With r2SCAN, we obtain for Ta12Nb12Sn7C12 [P-6m2] (remark: with spin-orbit coupling) a formation energy with respect to competing phases of 32 meV atom⁻¹. With r2SCAN+U, we obtain for NaMn5Al4Si5O20(AsO4) [I-4c2] a formation energy with respect to competing phases of 6 meV atom⁻¹. With r2SCANh, we obtain for Ag23PbHgO4(PO4)7 [P1] a formation energy with respect to competing phases of 50 meV atom⁻¹. Calculations on Os2As2TeSe [P21] with r2SCAN+rVV10 yield a formation energy with respect to competing phases of 17 meV atom⁻¹. Calculations on Zn2Ga2S5 [P1] with r2SCAN yield a formation energy with respect to competing phases of 33 meV atom⁻¹. With r2SCAN, we obtain for LiGeB6 [Cmce] a formation energy with respect to competing phases of -30 meV atom⁻¹. Calculations on Hf8Hg3B4Bi5 [P-6m2] with r2SCAN+rVV10 (remark: with spin-orbit coupling) yield a formation energy with respect to competing phases of 34 meV atom⁻¹. With r2SCAN, we obtain for Li4Sc3Zr7Ir8Cu3Sn6Sb4 [Pm] a formation energy with respect to competing phases of 44 meV atom⁻¹. With r2SCAN+rVV10, we obtain for CdAlBS4 [I-4] a formation energy with respect to competing phases of 17 meV atom⁻¹. With r2SCAN, we obtain for BaPtO2 [Pnma] (remark: with spin-orbit coupling) a formation energy with respect to competing phases of 35 meV atom⁻¹. Calculations on BaBi2Ru8O24 [P21/m] with r2SCAN+rVV10 (remark: with spin-orbit coupling) yield a formation energy with respect to competing phases of 41 meV atom⁻¹. With HSE06, we obtain for thulium hafnate (Tm2Hf2O7) [P1] a formation energy with respect to competing phases of 25 meV atom⁻¹. Calculations on Ti5Ta3Al2B8C2 [P63/mmc] with r2SCAN yield a formation energy with respect to competing phases of 38 meV atom⁻¹. With r2SCAN+rVV10, we obtain for Ba2CuScO3Te [P4/nmm] a formation energy with respect to competing phases of 20 meV atom⁻¹. With r2SCAN, we obtain for BaCaLuHO3 [Pnma] a formation energy with respect to competing phases of 57 meV atom⁻¹. With r2SCAN, we obtain for Ag11V12O36 [Cm] a formation energy with respect to competing phases of 9 meV atom⁻¹ and a cohesive energy of the solid of 5.09 eV/atom. Calculations on Zn23GeMo8N32 [Cm] with r2SCANh yield a formation energy with respect to competing phases of 44 meV atom⁻¹. With r2SCAN, we obtain for Th4Ir3 [I-43d] (remark: with spin-orbit coupling) a formation energy with respect to competing phases of 54 meV atom⁻¹. With r2SCAN+rVV10, we obtain for Al5Si4C4N5 [P3m1] a formation energy with respect to competing phases of 32 meV atom⁻¹ and a cohesive energy of the solid of 6.20 eV/atom. Calculations on Na8Mg9Al6SiP16 [P1] with HSEsol yield a formation energy with respect to competing phases of -21 meV atom⁻¹. Calculations on Bi2Se [P-3m1] with r2SCAN+rVV10 yield a formation energy with respect to competing phases of 19 meV atom⁻¹ and a D(EF) of 0.10 per eV per atom. With r2SCAN, we obtain for Al4SiC4 [Pnnm] a formation energy with respect to competing phases of 34 meV atom⁻¹. Calculations on BiFeO4 [P2/c] with r2SCAN+U yield a formation energy with respect to competing phases of 33 meV atom⁻¹. With r2SCAN, we obtain for Na2Tl5Ag3Mg2Hg2S14 [C222] a formation energy with respect to competing phases of 32 meV atom⁻¹.